According to TASK, Si_Al near the a-Al<sub>2</sub>O<sub>3</sub>/a-SiO<sub>2</sub> interface (d = 1.0 Å from interface 2 into a-Al<sub>2</sub>O<sub>3</sub>, local coordination 4 × O) (remark: one site in one model; the same calculation in HSE06 missed its lab check) has a spacing of the (q/q−1) and (q+1/q) charge transition levels, U_eff = ε(q/q−1) − ε(q+1/q), at q = 0 of -0.92 eV.
At the r2SCAN ΔSCF on r2SCAN+rVV10 geometries level, a C atom (in C2H6N; bonded to 3 H and N; one of 2 alike) of reacted Ta(NMe2)5 (split into C8H24N4Ta (on O) and C2H6N (on Si)) on dehydrated amorphous SiO<sub>2</sub> with strained, exposed Si sites and 1.4 free OH/nm² (adsorbed at a surface density of 0.69 × 10¹⁴ per cm²) (remark: not checked against measurements; one small patch, and a learned potential made the glass; the surface is metastable, as it has a lower form; other products may be lower) shows a shift of the C 1s binding energy relative to C bonded to 3 H and N in gaseous Ta(NMe2)5 of 0.91 eV.